DFT results

We ran r2SCAN+D4 on trigonal CaMg₅As₄(112̄0) in P3̄m1 (8.6 Å thick) and found that its E_vac − E_VBM is 4.50 eV.

We ran r2SCAN on monoclinic ordered InP₀.₆Sb₀.₄(100) in C2 (19.4 Å thick) and found that its E_vac − E_VBM is 4.51 eV.